Computed values

amorphous 2:3:1 indium-gallium-zinc oxide, Zn atom (neighbours O at 1.99, 2.04, 2.08, 2.10 and 2.11 Å; H at 1.85 Å; nearest metal Ga at 2.98 Å; 1.85 Å from the defect) at interstitial H (charge 0; as H on metal; nearest metals Zn at 1.9 Å, Zn at 1.9 Å, In at 2.8 Å, In at 3.0 Å and Ga at 3.2 Å) by r2SCAN meta-GGA (remark: a learned potential made the glass; the isotropic part lacks core polarization; this form is never the stable one in HSE06) -> ⁶⁷Zn isotropic hyperfine parameter A_iso -42.1 MHz, zinc-67 principal hyperfine parameter A of smallest magnitude -23.7 MHz, zinc-67 principal hyperfine parameter A of intermediate magnitude -50.4 MHz, largest-magnitude ⁶⁷Zn A-tensor principal component -52.1 MHz
an O vacancy near the interface of amorphous HfO2 on amorphous InGaZn4O7, 6.6 Å into the amorphous InGaZn4O7 from interface 2, total charge 0, reaction: the O vacancy + H2 → 2 H on its cations by r2SCAN + harmonic transition-state theory (remark: one path at one site in one model; only H's modes are counted; no tunnelling; not checked against measurements) -> H/D KIE for the forward step at 125 °C 4.6, H/D KIE for the forward step at 400 °C 2.9, H/D KIE for the reverse step at 125 °C 2.5, H/D KIE for the reverse step at 400 °C 1.8
(101) surface of α-cristobalite SiO₂ with 4.9 NH₂ groups per nm², band of the umbrella of CH3 bonded to C (3 modes per cell) at the reacting site after the step N-H* + Hf(NEtMe)4 → N-Hf(NEtMe)3* + HNEtMe, supercell cross-section 1.6 nm² by GGA-PBEsol (remark: not checked against measurements; one of several forms of this termination; the product may have lower forms; rough, from few k-points) -> sum of the two in-plane components of the infrared intensity per cell 87 km/mol
S-site B in free-standing 1T-HfS₂ single layer by rev-vdW-DF2 (remark: one charge is never the lowest in HSE06 (negative U); such values missed their lab check) -> (-2/-1) charge transition level above the VBM 1.46 eV, (-2/-1) charge transition level below the CBM -0.24 eV, Fermi-level position of the -1/-2 charge-state transition, with the vacuum level as zero -5.06 eV